Calculations on cubic Fe3Ir13 (Im-3m) (ion: Ir, by: vacancy, directions: 1) with r2SCAN (on a learned potential's structures, which DFT didn't relax again where its forces were small, with any size correction from that potential's own relaxations) yield a migration energy for vacancy-mediated Ir diffusion along the most favorable pathway of 2.08 eV.